{"formula": "orthorhombic Be2PdO4", "sg": "No. 65", "xc": "DFT (LDA)", "formation enthalpy [eV per atom]": -1.56}